First-principles data

Crystal	Symmetry	Theory	Remark	Result
BeNiHfS4	P4122	r2SCAN+rVV10	-	largest atomic magnetic moment 1.40 Bohr magnetons; μ0M 0.00 T; lowest energy among non-FM spin configurations, referenced to FM -19 meV per magnetic atom
tetragonal Co1 O4 Ti1	I4_1md, #109	r2SCAN+U	-	largest atomic magnetic moment 0.85 Bohr magnetons; μ0M 0.20 T; lowest energy among non-FM spin configurations, referenced to FM 1 meV per magnetic atom
monoclinic Pt2 Sb3 V1	Cm, #8	r2SCAN+rVV10	-	largest atomic magnetic moment 1.68 Bohr magnetons; μ0M 0.01 T; absolute spin polarisation at the Fermi level 2 %
Cu2ZnMn(AsO4)2	C2/m	HSEsol	-	largest atomic magnetic moment 4.21 Bohr magnetons; μ0M 0.00 T; lowest energy among non-FM spin configurations, referenced to FM -2 meV per magnetic atom
monoclinic Al2 O5 Ta1	P2_1/c, #14	r2SCAN	-	largest atomic magnetic moment 0.36 Bohr magnetons; μ0M 0.00 T; lowest energy among non-FM spin configurations, referenced to FM -4 meV per magnetic atom
tetragonal Al1 B1 Fe1 Pd6	P4, #75	r2SCAN	-	largest atomic magnetic moment 3.52 Bohr magnetons; μ0M 0.00 T; absolute spin polarisation at the Fermi level 0.00 %; lowest energy among non-FM spin configurations, referenced to FM -16 meV per magnetic atom
CuOsO3	C2/m	r2SCAN+U	-	largest atomic magnetic moment 1.08 Bohr magnetons; μ0M 0.00 T; lowest energy among non-FM spin configurations, referenced to FM -174 meV per magnetic atom
CuTiTeO5	P212121	r2SCAN+rVV10	-	largest atomic magnetic moment 0.64 Bohr magnetons; μ0M 0.00 T; lowest energy among non-FM spin configurations, referenced to FM -30 meV per magnetic atom
tetragonal Al2 Co4 Fe1 Zr1	I4_1/amd, #141	r2SCAN	-	largest atomic magnetic moment 2.98 Bohr magnetons; μ0M 0.69 T; absolute spin polarisation at the Fermi level 99 %; lowest energy among non-FM spin configurations, referenced to FM 58 meV per magnetic atom
monoclinic Na1 Ni1 O4 P1	Cc, #9	r2SCAN+U	-	largest atomic magnetic moment 1.72 Bohr magnetons; μ0M 0.00 T; lowest energy among non-FM spin configurations, referenced to FM -4.7 meV per magnetic atom
tetragonal Fe1 Mn6	I4/mmm, #139	r2SCAN	-	largest atomic magnetic moment 3.87 Bohr magnetons; μ0M 0.00 T; absolute spin polarisation at the Fermi level 0.00 %
orthorhombic Os2 Sb6 Tc1	Pnnm, #58	r2SCAN	the magnetic order is undecided	largest atomic magnetic moment 0.77 Bohr magnetons; μ0M 0.06 T; absolute spin polarisation at the Fermi level 96 %; lowest energy among non-FM spin configurations, referenced to FM 4 meV per magnetic atom